Simulation summary

Calculations on the transition state of the gas-phase ligand exchange Rh(Me-amd)(CO)2 + Si2H6 → RhH(CO)2 + CH3NC(CH3)N(CH3)SiH2SiH3 (singlet path; Me-amd: N,N'-dimethylacetamidinate) with ωB97X-D3(BJ) yield a magnitude of the imaginary wavenumber of 66 cm^-1, a Rh···Si separation in the additional bonding contact between the reactants of 2.78 angstrom, a Rh–Si Mayer BO (additional inter-reactant bond) of 0.23 and a net charge of the first reactant fragment from Hirshfeld population analysis of 0.10 e. With r²SCAN, we obtain for bulk diffusion of Mo in fcc Ir (remark: this method missed its lab check) an activation enthalpy of diffusion, including any defect formation enthalpy of 4.63 eV. Calculations on a ferroelectric Pca2_1 Hf0.5Zr0.5O2(001) film sandwiched between Mo(110) electrodes under short-circuit conditions (thickness: 8 cation planes, alloy: ordered, electrodes: bcc Mo strained to the film, model: abrupt, single-domain, P reference: cubic fluorite, top interface: 100% Sc on the outermost cation sites and 1/2 O removed per site, P direction: top to bottom) with r²SCAN+rVV10 (remark: not checked against measurements) yield an out-of-plane internal field E_int in the film (positive if parallel to the polarization) of -6.0 MV/cm. Calculations on the reaction Al-N + H2S → Al-SH + H-N of one molecule with one Al-N bond in non-crystalline AlN (one site picked for a low TS, d(Al–N) = 1.84 Å, CN(attacked Al) = 4 N, CN(leaving N) = 4 Al, ∠Al–N–Al = 87°, 119°, 125° to the bond) with r²SCAN on r²SCAN+rVV10 geometries (remark: not checked against measurements; a learned potential made the glass; other bonds change too; the search is unsure in glasses with a metal) yield an energy of the pre-reaction complex relative to the gas-phase molecule and the bare glass of 1.70 eV. With r²SCAN+rVV10, we obtain for the etch step (*O)3Si(OCH3) + H2O(g) → (*O)3Si(OH) + CH3OH(g) (H2O replacing OCH3) on α-cristobalite SiO2(101) with 4.9 OCH3 per nm² (1.63 nm² cell) a HOMO level of the slab before the etch step (E_vac = 0) of -6.72 eV, a vacuum-aligned LUMO level of the starting slab of -0.48 eV and a dipole change Δμ per cell along the outward surface normal (TS minus starting surface) of 0.12 e Å. Calculations on an O atom (neighbours Ga at 1.80 Å (which has 4 O), Ga at 1.83 Å (4 O), Zn at 2.03 Å (5 O)) in non-crystalline Ga-Zn oxide of metal composition Ga:Zn = 5:1 (sample 7, generated by quenching, no defect introduced) with LAK ΔSCF on r²SCAN geometries (remark: not checked against measurements; a learned potential made the glass) yield a ΔEB(O 1s) with respect to the pristine-film O average of -0.46 eV. With r²SCAN, we obtain for an O atom (bonded to 2 In and 2 Zn; 3.03 Å from the defect) at an O vacancy (charge +2; the missing O was bonded to 2 In and 2 Zn; nearest metals Zn at 1.8 Å, In at 2.3 Å, In at 2.3 Å, Zn at 2.8 Å and Ga at 3.3 Å) in amorphous In-Ga-Zn-O (In:Ga:Zn = 1:1:2) (remark: such values missed their lab check; a learned potential made the glass) a C_Q(¹⁷O) of -2.64 MHz and an EFG asymmetry parameter η of 0.62. Calculations on a nearest-neighbor La_Zr–N_O pair in baddeleyite (zirconium oxide) (charge +3, spin 1/2, on the O site with 3 Zr at a mean 2.09 Å, about C1 symmetry, nucleus: O with 1 N at 1.36 Å and 3 Zr at 2.30 to 2.36 Å, 1.36 Å from the atom with the most spin) with DD-PBE0 on HSE06 geometries yield an a_iso(¹⁷O) of -13.4 MHz, a ¹⁷O anisotropic HFCC A_aniso (A∥ = A_iso + 2A_aniso) of -23.8 MHz, a ¹⁷O quadrupolar coupling constant CQ of -12.1 MHz and a Voronoi atomic spin population ρ of 0.125 electrons.